{"formula": "40 nm P-doped Si (6×10²⁰ cm⁻³) on B-doped Si (1×10¹⁸ cm⁻³) after annealing at 1150 °C for 0.001 s", "xc": "PBEsol", "electrical sheet resistance [Ω/sq]": 130, "surface concentration of electrically active dopant [10¹⁹ cm⁻³]": 31.9}